Computed values

| crystal | space group | case | method | remark | result |
|---|---|---|---|---|---|
| e + TiCl$_4$(pyridine) → TiCl$_3$(pyridine) + Cl⁻ (dissociative attachment, gas phase) | - | py: pyridine | r2SCAN-D4//ωB97X-D3(BJ) | not checked against measurements | E$_{th}$ (thermochemical, 0 K) -0.13 eV |
| clean Ni(111) | - | ordered monolayer of the alkyne C10H18 (R-C≡CH → RCC* + ½ H2, R = octyl), grafting density 5.5 molecules/nm², 2 per simulation cell | rev-vdW-DF2 | - | number of gauche defects in the tails 0 per cell; number of adsorbate–surface bonds averaged over the molecules 5.5 per molecule; mean molecule–substrate carbon–nickel bond distance 1.96 Å |
| A-lanthanum oxide | - | Hf dopant on a La site adjacent to a La monovacancy, q = -2, 4-fold coordinated O site, host O–La bond lengths 2.37–2.45 Å | r²SCAN | such values missed their lab check | initial-state O 1s core-level binding energy shift relative to the pristine crystal for an atom 1.2 Å from the defect center -0.30 eV; initial-state O 1s core-level binding energy shift relative to the pristine crystal for an atom 2.2 Å from the defect center 0.00 eV; initial-state O 1s core-level binding energy shift relative to the pristine crystal for an atom 2.3 Å from the defect center -0.46 eV; initial-state O 1s core-level binding energy shift relative to the pristine crystal for an atom 2.9 Å from the defect center -0.04 eV; initial-state O 1s core-level binding energy shift relative to the pristine crystal for an atom 3.1 Å from the defect center -0.12 eV; initial-state O 1s BE shift vs. pristine bulk (one atom at 3.5 Å from the defect center, lower-valued of 2 distinct environments there) -0.50 eV |
| CHC adsorbed on Al-terminated Al3Ti(110) precovered with 10.7 C per nm² | - | 1.4 nm² cell | rev-vdW-DF2 | the surface itself rearranges; the layer rearranges into a higher form than its reference, and a lower one may exist; the layer has a lower arrangement that the search missed; may include a further rebuilding of the surface | adsorbate-induced work function change -0.10 eV; harmonic ν$_{max}$ of the adsorbate 3025 cm^-1 |
| clean (001)-oriented C54 TiSi$_2$ surface | - | surface Ti atom (bonded to 5 Si, and to Br of the adsorbate; 0.1 Å above the adsorbate-free surface's top heavy atom) beside adsorbed atomic Br, adsorbed at a surface density of 0.64 × 10¹⁴ per cm² | r2SCAN on r2SCAN+rVV10 geometries | the thin slab distorts; the surface is metastable, as it has a lower form; includes a rearrangement of the slab; a bond of the surface opens | net Bader charge of the titanium atom in the ground state 1.26 e; Bader charge on core-ionised Ti, counting the hole's positive charge 0.85 e |
| amorphous Si$_3$N$_4$ with 4.3 × 10¹⁴ F/cm² and 4.3 × 10¹⁴ NH/cm² | - | etch step H(g) → H (on the site's neighbour N), with the surface's Si-N parted (the first reaction of H• near the Si-N back bond of (*N)2SiF2; once the site has reacted with 1 HF), near the site: one N that starts bonded to Si at 1.72, Si at 1.74 and Si at 1.77 Å, 1.16 nm² cell | r2SCAN+rVV10 | one patch of a glass that a learned potential made; one site of one small amorphous model; the surface is metastable, as it has a lower form | energy of the highest occupied state of the initial slab, referenced to vacuum -6.28 eV; vacuum-aligned LUMO level of the starting slab -2.10 eV; transition-state shift in the cell's outward dipole moment, referenced to the surface before the step -0.02 e Å; Hirshfeld charge at the saddle point on the N atom taking part in the reaction -0.27 e |
| monoclinic hafnium oxide | - | In dopant on a Hf site adjacent to a Nb dopant on a Hf site, total spin moment of 0 μB in the 0 charge state and 1 μB in the -1 charge state | HSE | the host also self-traps holes; such energies were too low in their lab check | vertical emission energy for radiative hole capture at charge state -1 3.09 eV; vertical absorption energy for exciting a valence band electron to the defect at charge 0 4.94 eV |
| near-interfacial nitrogen vacancy in the Si$_2$N$_2$O/Si(001) system | - | 4.3 Å from interface 1 in a-Si$_2$N$_2$O, coordinated by 3 Si | HSE | one site in one model | net spin moment, q = -1 0.00 μ_B; minimum silicon–silicon separation across the vacancy in the -1 charge state 2.30 Å |
| AlH$_3$(N(CH$_3$)$_3$) on the F-covered Rh(111) surface (9.9 F nm⁻²) | - | simulation cell of 1.01 nm² in the surface plane | optB88-vdW//rev-vdW-DF2 | the same calculation in rev-vdW-DF2 missed its lab check on clean surfaces; an adsorbed state may be short-lived; it may split as it lands | adsorption energy (negative values indicate binding) -3.49 eV; coverage-induced change in adsorption energy from the clean surface (positive if weaker) 0.35 eV |
| trigonal Ni$_2$Al$_3$ | P$\bar{3}$m1 | vacancy-mediated migration of Sc, substituting for Al, as a complex with a vacant Al site | PBEsol on r2SCAN geometries | not checked against measurements; an upper bound; activation energies built on it missed their lab check | migration barrier within the (001) plane 1.37 eV; upper bound on the migration barrier for three-dimensional diffusion 1.75 eV; highest saddle-point energy for solute jumps, relative to the most stable solute–vacancy pair 0.29 eV |
| amorphous SiO$_2$ surface carrying 4.1 × 10¹⁴ OH/cm² | - | band of the Si-O stretch of OH bonded to Si (mixed with the motion of the slab's own bonds; the higher in wavenumber of 2 such; one mode per cell) at the reacting site before the step O-H* + O-Si(nPr)Cl2* → (O)2Si(nPr)Cl* + HCl (earlier: Si(nPr)Cl3 binds at O-H and loses Cl as HCl), lateral cell size 1.5 nm² | GGA-PBEsol | not checked against measurements; one small patch, and a learned potential made the glass; rough, from few k-points | IR band intensity per simulation cell (sum over both field directions parallel to the surface) 25 km/mol |
| unsupported ($\bar{1}$11) nanosheet comprising 6 cationic layers of m-Hf$_{0.5}$Zr$_{0.5}$O$_2$ (P21/c) | - | Hf and Zr in alternate planes, with 2 H2O taken up on each face, doped with 1 Si for Hf per 44 Å² cell, dopants in the outermost cation layer at the face with the higher vacuum level before doping | LDA on r2SCAN+rVV10 geometries | not checked against measurements; includes a lasting rearrangement of the host; sensitive to the arrangement of H | ΔE$_{vac}$(doped) − ΔE$_{vac}$(undoped), both taken as the originally higher-E$_{vac}$ face minus the originally lower one -0.28 eV |